Simulation summary

InPS4 (space group I-4, tetragonal) was studied in r2SCAN, where its formation energy from the elements equals -0.49 eV/atom.

K2Mn2O9Se3 (space group R3m, rhombohedral) was studied in r2SCAN+U, where its formation energy from the elements equals -1.55 eV/atom.

Experiment gives B6Ca (Pm-3m) a formation enthalpy of -28.6 kcal/mol (298 K). B6Ca (space group Pm-3m, cubic) was studied in r2SCAN, where its formation energy from the elements equals -0.48 eV/atom.

In experiments on Gd2O3 (Ia-3), the formation enthalpy is -1817.1 kJ/mol, or -3.7666 eV/atom (298 K). Gd2O3 (space group Pnma) was studied in r2SCAN, where its formation energy from the elements equals -3.64 eV/atom.

Ag2CdSe4Si (space group I-42m, tetragonal) was studied in r2SCAN+rVV10, where its formation energy from the elements equals -0.41 eV/atom.

Within r2SCAN, CsF7Sc2 (space group I4/mcm, tetragonal) is found to have a formation energy from the elements of -4.04 eV/atom.

Tl2AgTaS4 (space group C2) was studied in r2SCAN+rVV10, where its formation energy from the elements equals -0.70 eV/atom.

Br6MgTi (space group R-3, rhombohedral) was studied in r2SCAN+rVV10, where its formation energy from the elements equals -1.40 eV/atom.